Computed values

Within r2SCAN+rVV10, the reaction O-Si(SiCl3)(OH)2* + H2O → O-Si(OH)3* + SiHCl3 (co-reactant's ligand exchange; following O-H* + Si2Cl6 → O-Si(SiCl3)Cl2* + HCl and then O-Si(SiCl3)Cl2* + H2O → O-Si(SiCl3)Cl(OH)* + HCl and then O-Si(SiCl3)Cl(OH)* + H2O → O-Si(SiCl3)(OH)2* + HCl; the grafted Si is bonded to one O of the surface; SiCl3 = trichlorosilyl) on α-cristobalite SiO$_{2}$(101) slab with 4.9 single Si–OH groups per square nanometer of surface (simulation box cross-sectional area: 1.63 nm2) (remark: this method missed its lab check on barriers; a higher saddle may lie on the way) is found to have an E$_{act}$ (adsorbed reactants → TS) of 1.10 eV, a transition-state energy relative to the separated reactants of 0.32 eV and a reverse barrier from the adsorbed products of 1.89 eV.